Simulation summary

Within PBEsol, CdVF6 [Fm-3m] (spins alternating (111) planes) is found to have a volumetric mass density of 3.468 g cm⁻³ and a mean nearest-neighbour distance of 1.887 Å. TaVIr10 [Imm2] was studied in r2SCAN, where its volumetric mass density equals 20.68 g cm⁻³, its mean nearest-neighbour distance equals 2.681 Å, its cell parameter a equals 8.267 Å, its b-axis length equals 8.762 Å, its c lattice constant equals 4.776 Å and its average of the 12 shortest interatomic distances from the Ta site equals 2.755 Å. Within r2SCAN, TaVSi2 [R-3m] is found to have a volumetric mass density of 7.648 g cm⁻³, a mean nearest-neighbour distance of 2.472 Å, a cell parameter a of 3.556 Å, a c lattice constant of 17.13 Å and an average of the 6 shortest interatomic distances from the V site of 2.441 Å. Within r2SCAN, Nb11Mo [Immm] is found to have a volumetric mass density of 8.698 g cm⁻³, a mean nearest-neighbour distance of 2.823 Å, a cell parameter a of 4.633 Å, a b-axis length of 6.584 Å, a c lattice constant of 13.99 Å and an average distance from the Nb site to its first coordination shell of 2.944 Å. Within r2SCAN, ScTa5 [Cmmm] (at 1 GPa) is found to have a volumetric mass density of 14.13 g cm⁻³, a mean nearest-neighbour distance of 2.823 Å and a shortest interatomic distance involving Ta of 2.796 Å. Si7C [Pm] was studied in r2SCAN, where its volumetric mass density equals 2.503 g cm⁻³, its mean nearest-neighbour distance equals 2.136 Å, its cell parameter a equals 6.034 Å, its b-axis length equals 3.622 Å, its c lattice constant equals 6.334 Å and its angle between the a and c axes of the conventional cell equals 90.40 °. Hf7SiC2N2 [Pmm2] was studied in r2SCAN, where its volumetric mass density equals 11.85 g cm⁻³, its mean nearest-neighbour distance equals 2.171 Å, its cell parameter a equals 3.221 Å, its b-axis length equals 7.538 Å, its c lattice constant equals 7.674 Å and its average of the 3 shortest interatomic distances from the Si site equals 2.254 Å. NbCo2Pb [Fm-3m] was studied in r2SCAN, where its volumetric mass density equals 11.35 g cm⁻³, its mean nearest-neighbour distance equals 2.708 Å, its cell parameter a equals 6.254 Å and its average of the 8 shortest interatomic distances from the Pb site equals 2.708 Å. Cs2KRbS6 [Cm] was studied in r2SCAN, where its volumetric mass density equals 3.035 g cm⁻³, its mean nearest-neighbour distance equals 2.590 Å, its cell parameter a equals 10.32 Å, its b-axis length equals 7.791 Å, its c lattice constant equals 7.928 Å and its angle between the a and c axes of the conventional cell equals 90.42 °. FeCu [P4/mmm] was studied in PBEsol, where its volumetric mass density equals 8.790 g cm⁻³, its cell parameter a equals 2.460 Å and its average of the 12 shortest interatomic distances from the Cu site equals 2.519 Å. NaSrHfBiO6 [F-43m] was studied in r2SCAN, where its volumetric mass density equals 7.109 g cm⁻³ and its cell parameter a equals 8.218 Å. Within r2SCAN, TiAgGe2 [P4/nmm] is found to have a volumetric mass density of 7.548 g cm⁻³, a mean nearest-neighbour distance of 2.700 Å, a cell parameter a of 3.768 Å, a c lattice constant of 9.327 Å and an average of the 12 shortest interatomic distances from the Ti site of 2.914 Å. Within r2SCAN, Li2Ba7Cd2P12O40 [P-1] is found to have a volumetric mass density of 4.098 g cm⁻³, a mean nearest-neighbour distance of 1.689 Å, a cell parameter a of 7.546 Å, a b-axis length of 7.795 Å, a c lattice constant of 15.73 Å and an average of the 6 shortest interatomic distances from the Cd site of 2.432 Å. Within PBEsol, Au2In [C2/m] is found to have a volumetric mass density of 15.02 g cm⁻³, a mean nearest-neighbour distance of 2.798 Å, a cell parameter a of 10.56 Å, a b-axis length of 3.279 Å, a c lattice constant of 6.927 Å and an angle between the a and c axes of the conventional cell of 110.3 °. Within r2SCAN, Ta2NbRe4 [C2/m] is found to have a volumetric mass density of 17.80 g cm⁻³, a mean nearest-neighbour distance of 2.731 Å, a cell parameter a of 9.561 Å, a b-axis length of 4.459 Å, a c lattice constant of 5.280 Å and an angle between the a and c axes of the conventional cell of 96.24 °. Mg2ZnCdO4 [P1] (Cm order) was studied in r2SCAN, where its volumetric mass density equals 5.777 g cm⁻³ and its mean nearest-neighbour distance equals 2.116 Å. Nb2CrN3 [I4/mmm] was studied in PBEsol, where its volumetric mass density equals 7.791 g cm⁻³, its mean nearest-neighbour distance equals 2.091 Å, its cell parameter a equals 3.045 Å, its c lattice constant equals 12.86 Å and its average of the 6 shortest interatomic distances from the Cr site equals 2.111 Å. TiMo2TaO8 [P-6m2] was studied in r2SCAN+rVV10, where its volumetric mass density equals 6.617 g cm⁻³, its mean nearest-neighbour distance equals 2.033 Å, its cell parameter a equals 2.863 Å, its c lattice constant equals 19.39 Å and its average of the 3 shortest interatomic distances from the O site equals 2.033 Å. AgAuAl [Cmmm] was studied in r2SCAN, where its volumetric mass density equals 11.27 g cm⁻³ and its mean nearest-neighbour distance equals 2.717 Å. Zr3GeP [Cm] (Cm order with 50% unlike pairs) was studied in r2SCAN, where its volumetric mass density equals 6.202 g cm⁻³, its mean nearest-neighbour distance equals 2.561 Å, its cell parameter a equals 7.424 Å, its b-axis length equals 18.87 Å, its c lattice constant equals 6.064 Å and its angle between the a and c axes of the conventional cell equals 107.9 °. Within PBEsol, sodium gallate [P6_3/mmc] is found to have a volumetric mass density of 4.189 g cm⁻³, a mean nearest-neighbour distance of 2.042 Å, a cell parameter a of 3.027 Å, a c lattice constant of 12.46 Å and an average of the 2 shortest interatomic distances from the Na site of 2.096 Å. In the lab, NaGaO2 (β-NaFeO2 type, Pna21) shows a density of 3.91 g/cm³. La2Ag2AlInGa4 [Pmm2] was studied in r2SCAN, where its volumetric mass density equals 7.073 g cm⁻³, its mean nearest-neighbour distance equals 2.721 Å, its cell parameter a equals 4.369 Å, its b-axis length equals 4.382 Å, its c lattice constant equals 11.21 Å and its average of the 5 shortest interatomic distances from the Ag site equals 2.616 Å. CdHgSe2 [P4/mmm] was studied in r2SCAN, where its volumetric mass density equals 8.345 g cm⁻³, its mean nearest-neighbour distance equals 2.858 Å, its cell parameter a equals 4.049 Å, its c lattice constant equals 5.715 Å and its average of the 6 shortest interatomic distances from the Se site equals 2.861 Å. CoRu [P-3m1] was studied in PBEsol, where its volumetric mass density equals 10.99 g cm⁻³, its mean nearest-neighbour distance equals 2.386 Å, its cell parameter a equals 4.090 Å, its c lattice constant equals 10.01 Å and its average of the 8 shortest interatomic distances from the Ru site equals 2.539 Å.